Computed values

Formula & Symmetry & Theory & Enthalpy of formation [eV per atom] \\
\hline
Zn17Tm2 & R-3m & r²SCAN & -0.3 \\
Zn3MgCsP3 & Pmm2 & r²SCAN & -0.5 \\